First-principles data

ReMoO6 (P4/mmm), +2% biaxial strain in the (001) plane, other dimensions held / PBE / DOS near E_F (about ±0.2 eV): 0.167 states/eV per atom / energy difference ΔE with respect to the unstrained lattice: 20.27 meV atom⁻¹ / ⟨σ_∥⟩ (tension positive): 11.12 GPa
ScCd₃C (Pm3̄m), on the lattice of ScAg3C / PBEsol / arithmetic mean of the Voigt and Reuss shear moduli: 48.79 GPa / aggregate Young's modulus Y (VRH): 133.7 GPa / C11: 261.9 GPa / C12: 127.7 GPa / C44: 39.32 GPa